{"formula": "barium cadmium niobate", "sg": "P-3m1, no. 164", "xc": "r²SCAN", "elongation of the equilibrium crystal shape": 1, "flatness of the Wulff construction": 1.21, "proportion of the equilibrium particle surface occupied by the dominant facet type [%]": 54, "mean specific surface energy of the Wulff polyhedron [J/m^2]": 0.931, "E_f of a 5 nm nanoparticle [eV atom⁻¹]": -2.858, "sphericity of the Wulff shape": 0.93}
{"formula": "Al5Ni2Zr(114) surface", "sg": "I4/mmm, no. 139", "xc": "r²SCAN", "r²SCAN ΔE_ads(F) [eV]": -1.723}
{"formula": "AlMgSi(013) surface", "sg": "Pnma, no. 62", "xc": "PBEsol", "workfunction [eV]": 3.89}
{"formula": "Pb7CdGa16Te16Se16", "sg": "C2", "xc": "PBEsol", "calculated electronic band gap [eV]": 1.01}